Calculated properties

InCu₈Mg₃ (P3m1), calcium atom occupying a magnesium lattice site (Ca_Mg) (next to 12 Cu, 1 In and 3 Mg), sublattice concentration 1/9 | DFT (r2SCAN) | lattice parameter a: 4.967 Å | unit-cell parameter c: 8.072 Å | mean dopant-site bond length (CN = 16): 2.986 Å | atomic volume change ΔΩ/Ω_0: 2.010 %
α′-InAg₃, titanium atom occupying an indium lattice site (Ti_In), sublattice concentration 1/8 | DFT (r2SCAN) | lattice parameter a: 4.173 Å | mean dopant-site bond length (CN = 12): 2.914 Å | atomic volume change ΔΩ/Ω_0: -0.890 %